Calculated properties

With HSE06 on r²SCAN geometries, we obtain for an O vacancy (charge +1; the missing O was bonded to 2 In and 1 Ga; nearest metals In at 2.0 Å, Ga at 2.0 Å, In at 2.0 Å, In at 3.5 Å and In at 3.9 Å) in indium gallium oxide (amorphous, 2 In per 1 Ga) (remark: not checked against measurements; a learned potential made the glass; the structure isn't a minimum in HSE06; it may ionize in a larger cell; this form is never the stable one in HSE06) a standard deviation σ of the entire In, Ga and H hyperfine pattern in ESR of 285.3 mT, an RMS field spread σ_B of the whole In, Ga and H EPR hyperfine pattern about its center of gravity (largest single-nucleus contribution excluded) of 181.1 mT and a spin participation ratio (as a fraction of a cell of about 180 atoms) of 0.056.